First-principles data

We ran r²SCAN on Ta_Al substitutional defect at the θ-CuAl2 (211) twin interface (1.36 at/nm² of solute) (remark: not checked against measurements; may include another fault beside the boundary) and found that its segregation energy from the same sort of site in bulk CuAl2 (negative if bound) at the most stable site is -0.65 eV.
We ran TASK on r²SCAN+rVV10 geometries on a shorted capacitor of polar (Pca21) Hf0.5Zr0.5O2 (001) between O-ended IrO2(100) electrodes (8 cation planes thick, ordered alloy, rutile IrO2 strained to fit the film, abrupt single-domain model, polarization counted from cubic fluorite, with 1 O added for each outermost cation at its top interface, polarized toward the top interface) (remark: not checked against measurements; carriers spilled into the film in r2SCAN+rVV10, so barriers and fields reflect a pinned band edge, not the interface) and found that its electric field in the film perpendicular to the interfaces (positive in the polarisation direction) is 8.5 MV/cm.
When an O atom (neighbours Ga at 1.84 Å (which has 4 O), Ga at 1.86 Å (5 O), Ga at 2.04 Å (5 O)) in amorphous Ga2O3 (defect-free, quenched sample 5, 1 eV broadening, energy scale calibrated to ZnO's measured peak) is calculated with r²SCAN with half a core hole (remark: such values missed their lab check; a learned potential made the glass), the E_onset (O K-edge, σ = 0.25 Mb) is 532.96 eV, the spectral centroid Ec of the oxygen K-edge absorption in the range 528 to 548 eV is 539.21 eV, the X-ray absorption peak energy Ep (O K edge, 1st of 3 peaks) is 535.2 eV, the energy of the 2nd of 3 peaks in the O K-edge XANES is 537.8 eV and the energy of the 3rd of 3 peaks in the O K-edge XAS spectrum is 540.6 eV.
We ran rev-vdW-DF2 on Ru(PhEt)(chd) adsorbed on Ru(10-15) precovered with 5.9 CO per nm² (1.69 nm² cell, PhEt: ethylbenzene, chd: 1,3-cyclohexadiene) (remark: this method missed its lab check on clean surfaces; a bond is so stretched that an adsorbate may be little more than its pieces; an adsorbate's ring lies on the surface, and has nearly left its metal) and found that its binding energy to the surface (negative if bound) is -4.54 eV.